trigonal PaSc2C2 (space group P-3m1, no. 164)
functional: DFT-r2SCAN
net magnetic moment: 0.09 μB per atom

rhombohedral NaAuF2 (space group R-3m, no. 166)
functional: DFT-r2SCAN
shear modulus: 11.4 GPa
Young's modulus: 31.6 GPa

tetragonal Li6Mn2ON2S(100) surface (space group P4bm, no. 100)
functional: DFT-r2SCAN
surface energy: 0.84 J/m²

tetragonal Sr3Zr2O7 (space group I4/mmm, no. 139)
functional: r2SCAN, harmonic
lowest optical phonon at Γ (negative if imaginary) by r2SCAN: -32 cm⁻¹
highest phonon at Γ without the LO shift by r2SCAN: 724 cm⁻¹
lowest phonon among the waves that double the cell (negative if imaginary) by r2SCAN: -146 cm⁻¹
most imaginary phonon (negative, or 0 if there is none) by r2SCAN: -146 cm⁻¹
top of the phonon spectrum by r2SCAN: 845 cm⁻¹

cubic Cu3Ge (space group Fm-3m, no. 225)
functional: DFT-r2SCAN
net magnetic moment: 0.00 μB per atom

tetragonal Ba3Mn2Cu4As2Te4 (space group I4/mmm, no. 139)
functional: r2SCAN+rVV10
net magnetic moment: 0.00 μB per atom

cubic ZrAuAl (space group F-43m, no. 216)
functional: DFT-HSE06
theoretical band gap: 0.86 eV

monoclinic Ti2RuO6 (space group P21/c, no. 14)
functional: DFT-r2SCAN
formation energy: -2.60 eV per atom

Au
functional: DFT-r2SCAN
centre of the filled Au d states: -4.28 eV

orthorhombic Ti2Si5 (space group Pmma, no. 51)
functional: DFT-r2SCAN
volume: 15.0 Å³ per atom

tetragonal MgGe2Se5 (space group I4/mmm, no. 139)
functional: r2SCAN+rVV10
net magnetic moment: 0.00 μB per atom

orthorhombic Li2AuBi(201) surface (space group Pnma, no. 62)
functional: r2SCAN+D4
surface energy: 0.58 J/m²

BaMgSn2Se6 (space group P-31m)
functional: DFT-r2SCAN
theoretical band gap: 1.33 eV

Co6Al19 (space group C2/m)
functional: PBEsol+DMFT at 600 K with a fixed double counting, paramagnetic
paramagnet's gap by DMFT: 0.0 eV
mass enhancement by DMFT: 1.13
electronic heat capacity coefficient γ by DMFT, per formula unit: 18.9 mJ/(mol K²)
largest instantaneous local moment along one axis by DMFT: 1.33 μB
paramagnet's largest lasting local moment along one axis by DMFT: 0.06 μB

triclinic InNb3O6 (space group P-1, no. 2)
functional: the learned potential PET-MAD, at its own relaxed structure and not DFT's
volume in a learned potential, at its own relaxed structure: 12.96 Å³ per atom
formation energy in a learned potential, at its own relaxed structures: -2.379 eV per atom
energy above rivals in a learned potential, at its own relaxed structures: 129 meV per atom

tetragonal Fe3Si5 (space group I4/mcm, no. 140)
functional: DFT-r2SCAN
density: 5.46 g/cm³
energy above competing phases: 492 meV/atom
cohesive energy: 4.46 eV/atom
states at Fermi level: 0.49 per eV per atom

tetragonal AgCuRhTiO4 (space group P4/nmm, no. 129)
functional: r2SCAN+U
density: 5.41 g/cm³
energy above competing phases: 356 meV/atom
states at Fermi level: 0.28 per eV per atom

chalcopyrite CdGeP2 (space group I-42d, no. 122)
functional: DFT-HSE06
theoretical band gap: 1.67 eV
observed: band gap 1.72 eV (chalcopyrite)

monoclinic Na2SnO3(101) surface (space group C2/c, no. 15)
functional: DFT-r2SCAN
ionization potential: 5.34 eV

monoclinic VSeF2 (space group P21, no. 4)
functional: r2SCAN+U+rVV10
remark: the magnetic order is undecided
largest atomic moment: 2.27 μB
magnetisation: 0.00 T
lead of parallel spins over the best other order: -3 meV per magnetic atom

trigonal C3Sb4 (space group P321, no. 150)
functional: r2SCAN+rVV10
formation energy: 0.01 eV per atom

monoclinic ZnBe2Si3N6 (space group Cm, no. 8)
functional: AFQMC on the volume (with the RPA's size correction)
volume by AFQMC: 9.06 Å³ per atom
correction by AFQMC to the volume: 0.4 %
bulk modulus by AFQMC: 226 GPa

rhombohedral Mg2MnSnO6 (space group R-3, no. 148)
functional: r2SCAN+U+rVV10
remark: the magnetic order is undecided
largest atomic moment: 2.71 μB
magnetisation: 0.34 T
lead of parallel spins over the best other order: 0.0 meV per magnetic atom

willemite-II Si3N4 (space group I-43d), (100) surface
functional: DFT-r2SCAN
surface energy: 2.88 J/m²
observed: Si3N4 (phase not stated): mean surface energy 1.8 J/m² (clean powder surface)